Computed values

r2SCAN gives dissolved Fe in Ru2Al3 [I4/mmm] (rich limits set by the pure elements or spontaneous vacancies, ignoring other compounds) (remark: this method missed its lab check; this route is in doubt) an equilibrium activation energy Q for diffusion via Ru vacancies in the Ru-rich limit, measured from its lowest-energy site of 6.96 eV, an equilibrium activation energy Q for diffusion via Al vacancies in the Ru-rich limit, measured from its lowest-energy site of 2.83 eV, an equilibrium activation energy Q for diffusion via Ru vacancies in the Al-rich limit, measured from its lowest-energy site of 3.83 eV and an equilibrium activation energy Q for diffusion via Al vacancies in the Al-rich limit, measured from its lowest-energy site of 6.08 eV.

PBEsol on r²SCAN geometries gives In dissolved in ruthenium monosilicide [#221] (rich limits set by the pure elements or spontaneous vacancies, ignoring other compounds) (remark: the same calculation in r2SCAN missed its lab check; may not be converged with the cell's size; this route is in doubt) an equilibrium activation energy Q for diffusion via Ru vacancies in the Ru-rich limit, measured from its lowest-energy site of 8.15 eV and an equilibrium activation energy Q for diffusion via Ru vacancies in the Si-rich limit, measured from its lowest-energy site of 5.39 eV.